| Compound | Case | Functional | Remark | Standard electrode potential vs SHE [V] |
|---|---|---|---|---|
| the aqueous half-reaction [SbOCl2(OH)3]²⁻ + 2 H⁺ + 2 e⁻ ⇌ [SbCl2(OH)3]²⁻ + H2O | - | r²SCAN-D4/SMD//B3LYP-D4 with no outer waters | the same calculation in ωB97M-V/SMD missed its lab check; the method's mean absolute error on like measurements is 0.26 V | 0.81 |
| aqueous half-reaction [Fe(C2H5NO2)(OH)(H2O)4]²⁺ + e⁻ ⇌ [Fe(C2H4NO2)(H2O)4]⁺ + H2O | ligand, in any protonation state: glycinate | r²SCAN-D4/SMD//B3LYP-D4 with no outer waters and a literature proton hydration energy | the same calculation in ωB97M-V/SMD missed its lab check; the method's mean absolute error on like measurements is 0.26 V | 0.34 |
| aqueous half-reaction [TiCl2(H2O)4]²⁺ + e⁻ ⇌ [TiCl2(H2O)4]⁺ | - | ωB97M-V/SMD//B3LYP-D4 with 12 explicit outer waters | the method's mean absolute error on like measurements is 0.19 V | 1.08 |
| aqueous half-reaction [V(H2O)6]³⁺ + e⁻ ⇌ [V(H2O)6]²⁺ | - | r²SCAN-D4/SMD//B3LYP-D4 with no outer waters and a literature proton hydration energy | the same calculation in ωB97M-V/SMD missed its lab check; the method's mean absolute error on like measurements is 0.26 V | 0.38 |
| aqueous half-reaction [VO2F2]⁻ + H2O + H⁺ + e⁻ ⇌ [VOF2(OH)(H2O)]⁻ | - | ωB97M-V/SMD//B3LYP-D4 with 12 explicit outer waters | the method's mean absolute error on like measurements is 0.19 V | 1.15 |
| aqueous half-reaction [SeO3(OH)]⁻ + 2 H⁺ + 2 e⁻ ⇌ [SeO2(OH)]⁻ + H2O | - | LC-ωPBE-D3(BJ)/SMD//B3LYP-D4 with no outer waters | the same calculation in ωB97M-V/SMD missed its lab check; the method's mean absolute error on like measurements is 0.44 V | 0.86 |
| aqueous half-reaction [MoO2(H2O)4]²⁺ + H⁺ + e⁻ ⇌ [MoO(OH)(H2O)4]²⁺ | - | ωB97M-V/C-PCM//B3LYP-D4 with no outer waters | the same calculation in ωB97M-V/SMD missed its lab check | 0.73 |
| aqueous half-reaction [MnO4]⁻ + e⁻ ⇌ [MnO4]²⁻ | - | r²SCAN-D4/SMD//B3LYP-D4 with 12 explicit outer waters | the method's mean absolute error on like measurements is 0.30 V | 0.63 |
| aqueous half-reaction [MnCl3(H2O)3] + e⁻ ⇌ [MnCl3(H2O)2]⁻ + H2O | - | r²SCAN-D4/SMD//B3LYP-D4 with no outer waters and a literature proton hydration energy | the same calculation in ωB97M-V/SMD missed its lab check; the method's mean absolute error on like measurements is 0.26 V | 0.72 |
| aqueous half-reaction [VOF3(OH)(H2O)]⁻ + H⁺ + e⁻ ⇌ [VOF3(H2O)]⁻ + H2O | - | LC-ωPBE-D3(BJ)/SMD//B3LYP-D4 with no outer waters | the same calculation in ωB97M-V/SMD missed its lab check; the method's mean absolute error on like measurements is 0.44 V | 1.27 |
| aqueous half-reaction [Cu(OH)(H2O)5]⁺ + H⁺ + e⁻ ⇌ [Cu(H2O)4]⁺ + 2 H2O | - | r²SCAN-D4/SMD//B3LYP-D4 with 12 explicit outer waters | the method's mean absolute error on like measurements is 0.30 V | 0.18 |
| aqueous half-reaction [VOF2(HF)(H2O)2]⁺ + e⁻ ⇌ [VF3(OH)(H2O)2] | - | ωB97M-V/SMD//B3LYP-D4 with no outer waters and a literature proton hydration energy | this method missed its lab check; the method's mean absolute error on like measurements is 0.49 V | 2.13 |
| the aqueous half-reaction [WO3(OH)]⁻ + 2 H2O + H⁺ + e⁻ ⇌ [WO(OH)4(H2O)]⁻ | - | LC-ωPBE-D3(BJ)/SMD//B3LYP-D4 with no outer waters | the same calculation in ωB97M-V/SMD missed its lab check; the method's mean absolute error on like measurements is 0.44 V | -0.61 |
| aqueous half-reaction [Ru(OH)(H2O)5]²⁺ + e⁻ ⇌ [Ru(OH)(H2O)5]⁺ | - | r²SCAN-D4/SMD//B3LYP-D4 with 12 explicit outer waters | the method's mean absolute error on like measurements is 0.30 V | -0.68 |
| aqueous half-reaction [SeO2(OH)2] + 2 H⁺ + 2 e⁻ ⇌ [SeO(OH)2] + H2O | - | PBE0-D3(BJ)/SMD//B3LYP-D4 with no outer waters | the same calculation in ωB97M-V/SMD missed its lab check; the method's mean absolute error on like measurements is 0.38 V | 1.20 |
| the aqueous half-reaction [Cu(C3H10N2)(H2O)3]²⁺ + e⁻ ⇌ [Cu(C3H10N2)(H2O)]⁺ + 2 H2O | ligand, in any protonation state: 1,3-diaminopropane | ωB97M-V/SMD//B3LYP-D4 with no outer waters and a literature proton hydration energy | this method missed its lab check; the method's mean absolute error on like measurements is 0.49 V; a structure keeps a stray imaginary mode | 0.40 |